Simulation summary

When KCdP [#194] is calculated with HSE, the calculated direct gap E_g^dir is 1.04 eV and the calculated E_gap with SO coupling is 1.02 eV. When a (310)-oriented surface of Hf4Ga3 [#220] is calculated with r²SCAN, the γ_surf is 1.85 J/m². When Tl2InTi15O12Te6 [P4/mmm] is calculated with r²SCAN, the formation enthalpy is -2.05 eV per atom. We ran GGA-PBEsol on Si4N5 [#12] (compare: mixture) and found that its V_0 (PBEsol) is 11.25 Å3/atom and its PBEsol formation enthalpy ΔH_f at 0 K is -1.111 eV per atom. We ran r²SCAN on a (101)-oriented surface of Sc4ZrN4 [#12] and found that its E_vac − E_F is 2.31 eV. We ran r²SCAN on a (0001)-oriented surface of Ti3Tl2B4 [#166] and found that its E_vac − E_F is 4.17 eV. When Ta19O20 [#65] is calculated with r²SCAN, the formation enthalpy is -2.22 eV per atom. When KNb3Cl8 [#156] is calculated with r2SCAN+rVV10, the shear modulus G is 15 GPa and the Young's modulus (Y) is 38 GPa. We ran r²SCAN on a (11-24)-oriented surface of Ca12RhCu11As12 [#189] (remark: on the RhCu5As6 side of (11−24), next to Ca and Rh) and found that its adsorption energy ΔE_ads of CH4 dissociated into neighboring fragments, calculated with r2SCAN is -0.61 eV. We ran HSE on Cu2BeSiSe2S2 [#5] and found that its calculated direct gap E_g^dir is 2.34 eV, its calculated E_gap with SO coupling is 2.27 eV, its mass per unit volume is 4.39 g/cc and its energy relative to competing phases is 46 meV per atom. We ran r2SCAN+U, with Gd³⁺ and U = 5 eV on SrGdCuSe3 [#62] (U: 5, valence: 3) and found that its energy position of the topmost occupied 4f state from r²SCAN+U is -7.9 eV and its lowest-lying empty 4f level position calculated with r2SCAN + Hubbard U is 3.9 eV. When TlTaF8 [#65] is calculated with r2SCAN+rVV10, the bulk modulus B is 38 GPa. When Mn9Pt2B8 [#119] is calculated with r²SCAN, the formation enthalpy is -0.47 eV per atom. When WTe4O5F20 [#2] is calculated with r2SCAN+rVV10, the shear modulus G is 8 GPa and the Young's modulus (Y) is 20 GPa. When interstitial H (H_i) in ordered Mg0.25Zn0.75Te [#121] is calculated with r2SCAN+rVV10, against HSE06's band edges, the defect donor level below the conduction band edge is 1.42 eV, the acceptor ionisation energy (E_A − E_V) is 1.04 eV, the depth of the defect's deepest level from the nearer band edge is 1.04 eV and the ΔE_form(H_i, q = +1) at the VBM is 1.08 eV. We ran r2SCAN+rVV10 on Ag2AuTaTe4 [#111] and found that its net spin moment is 0.00 μ_B/atom. We ran r2SCAN+rVV10 on Cs5La6CuSe12 [#150] and found that its net spin moment is 0.00 μ_B/atom. We ran r²SCAN on Nd4C3O4 [#2] and found that its volume per atom is 16.5 Å3/atom. We ran r²SCAN on PbBi7V8O32 [#1] and found that its volume per atom is 13.3 Å3/atom. We ran r2SCAN+D4 on V6MoSe11S3 [#146] and found that its mass per unit volume is 5.38 g/cc and its energy relative to competing phases is 37 meV per atom. We ran the learned potential PET-MAD (at PBEsol's structures) on LuHf2Ta4N8 [#10] and found that its energy of formation ΔE_f from a machine-learned interatomic potential is -1.503 eV per atom, its ML-potential energy above hull E_hull (own composition excluded from the hull) is 98 meV per atom and its MLIP pressure at the DFT cell is 3.5 GPa. When CsCu2NbSe2S2 [#81] is calculated with a learned potential, on slabs that it relaxed and DFT didn't, the weighted surface energy ⟨γ⟩ from the Wulff construction (slabs optimised with an ML potential, not with DFT) is 0.25 J/m², the surface area share of the dominant form in the equilibrium morphology (slabs relaxed by ML potential, not DFT) is 75 %, the flatness of the Wulff construction from slabs optimized with a machine-learned interatomic potential and not with DFT is 1, the equilibrium morphology elongation (slabs optimised with an ML potential, not with DFT) is 2.14 and the sphericity of the equilibrium crystal shape from slabs relaxed with a machine-learning potential rather than DFT is 0.79. When ScHfTi2N4 [#186] is calculated with r²SCAN, the bulk modulus B is 268 GPa. When Zr2BN [#63] is calculated with r²SCAN, the volume per atom is 12.9 Å3/atom. We ran r2SCAN+rVV10 on a (10-10)-oriented surface of Pd7Bi8 [#164] and found that its E_vac − E_F is 4.32 eV. We ran r2SCAN+rVV10 on a (100)-oriented surface of Ir2As [#225] and found that its γ_surf is 1.71 J/m². We ran r2SCAN+rVV10 on a (010)-oriented surface of RaMgF4 [#63] and found that its γ_surf is 0.45 J/m². We ran r²SCAN on the (01-15) surface of Mo3ON [P-3m1] (remark: perhaps lowered by a distortion) and found that its γ_surf is 2.49 J/m². We ran HSE on AgS [#166] and found that its calculated VBM–CBM gap is 0.00 eV. When Ag2SiTe2Se [#36] is calculated with r2SCAN+rVV10, the shear modulus G is 13 GPa and the Young's modulus (Y) is 36 GPa. We ran r²SCAN on the (010) surface of RbCuZrS3 [Cmcm] and found that its γ_surf is 0.32 J/m². We ran r²SCAN on MgZrN2 [#166] and found that its mass per unit volume is 5.20 g/cc, its energy relative to competing phases is 11 meV per atom and its atomization energy per atom is 5.84 eV per atom.